r²SCAN run on Re2Sc3Si3 (space group Cmcm) (remark: the magnetic order is undecided) finished: largest local moment = 0.21 μ_B, μ_0M_s = 0.05 T, absolute value of the spin polarization at EF = 8 %, E(lowest non-FM order) − E(FM) = 1 meV per magnetic atom